- MgHfNbC (P2/c), 2 + 2 superlattice: r²SCAN average bond length from Hf to its 3 closest atoms 2.256 Å, average bond length from Nb to its 3 closest atoms 2.182 Å